| Formula | Space group | Theory | Magnetization M [μB/atom] | expt. |
|---|---|---|---|---|
| trigonal CoTi3S6 | P-31c, no. 163 | r²SCAN | 0.0 | CoTi3S6 (phase not stated): saturation moment per atom 0.05 μB (saturation moment, per intercalated metal atom) |
| rhombohedral Na3Y3PaSe8 | R-3m, no. 166 | r2SCAN+rVV10 | 0.0 | - |